DFT results

Q: What does r2SCAN+rVV10 give for a C atom (bonded to 3 H and N; one of 8 alike) of intact adsorbed Hf(NMe2)4 on pristine (001) facet of C54-type TiSi₂ (coverage 0.64 per nm²) (remark: the thin slab distorts; the surface is metastable, as it has a lower form)?
A: The shortest bond length C-H is 1.09 Å, the longest bond length C-H is 1.10 Å, the bond length C-N is 1.47 Å and the height above the adsorbate-free surface's top heavy atom is 2.8 Å.

Q: What does r2SCAN+rVV10 give for a C atom (bonded to 3 H and C) of intact adsorbed EtI on adsorbate-free Ru(0001) (coverage 0.99 per nm²) (remark: at best metastable, as a reacted form is lower)?
A: The shortest bond length C-H is 1.09 Å, the longest bond length C-H is 1.10 Å, the bond length C-C is 1.50 Å and the height above the adsorbate-free surface's top heavy atom is 3.7 Å.

Q: What does r2SCAN+rVV10 give for a C atom (in CH3; bonded to 3 H, and to 2 Ir of the surface; one of 2 alike) of reacted SiMe3(NHSiMe3) (split into C4H13NSi2 (on Ir) and 2 × CH3 (on Ir)) on adsorbate-free Ir(111) (coverage 0.98 per nm²) (remark: other products may be lower)?
A: The shortest bond length C-H is 1.09 Å, the longest bond length C-H is 1.26 Å, the shortest bond length C-Ir (to the surface) is 2.14 Å, the longest bond length C-Ir (to the surface) is 2.19 Å and the height above the adsorbate-free surface's top heavy atom is 1.9 Å.

Q: What does r2SCAN+rVV10 give for a C atom (bonded to 3 H and C; one of 3 alike) of intact adsorbed AlEt3 on amorphous Al₂O₃ with a surface OH density of 7.2 nm⁻² (coverage 0.90 per nm²) (remark: one small patch, and a learned potential made the glass; the surface is metastable, as it has a lower form)?
A: The shortest bond length C-H is 1.09 Å, the longest bond length C-H is 1.10 Å, the bond length C-C is 1.54 Å and the height above the adsorbate-free surface's top heavy atom is 0.1 Å.